DFT results

| Crystal | Space group | Case | Functional | Remark | Result |
|---|---|---|---|---|---|
| Ag3AuSb4Te4 | P-1 | P-1 order with 50% unlike pairs | r2SCAN | doubtful: it includes the strain energy of another functional's geometry | E_f 0.0 eV/atom |
| Fe4 Ga5 Rh1 | P4/mmm | - | PET-OMat-S (machine-learned potential) | - | E_f -0.2 eV/atom |
| Cs1 Gd4 Rb3 Te8 | R-3m | - | HSE06 | - | hole effective mass (harmonic mean over directions) 0.326 mₑ; Hill-averaged shear modulus GH 16.74 GPa; VRH Young's modulus 41.85 GPa; elastic stiffness c11 52.51 GPa; elastic stiffness c12 14.46 GPa; elastic stiffness c13 17.08 GPa |
| Au2 Cd1 Ge1 S3 Se1 | Cm | - | PBEsol+D3(BJ) | - | electron band mass 0.30 mₑ |